CdPbP8 (#129) / r2SCAN meta-GGA / ΔH_f -0.09 eV atom⁻¹
Rh2Te (Pnma), (112) surface / DFT (PBEsol) / work function 4.55 eV
AgZn2Al (#166) / DFT (PBEsol) / shear elastic modulus 38 GPa / E-modulus 101 GPa
TlSrMg3V3O12 (#15) / r2SCAN meta-GGA / total magnetic moment per atom 0.00 Bohr magnetons per atom